| Crystal | Symmetry | System | Theory | Result |
|---|---|---|---|---|
| In6AlSb7 | R3m, No. 160 | +1.5% uniaxial strain along [1-100], other dimensions held | HSE06 | computed band gap Eg 0.4 eV |
| Sn4C2TeSe | P-6m2, No. 187 | at 3 GPa | HISS | mean density of states in a window of roughly ±0.2 eV centred on EF 0.266 states/eV per atom |
| beryllium sulfide | P-3m1, No. 164 | - | LDA | V/N 15 Å³ per atom |
| Cu7Au | P-6m2, No. 187 | - | GFN1-xTB (tight binding) | lowest ω_opt(Γ) (< 0 if imaginary) 57.99 1/cm |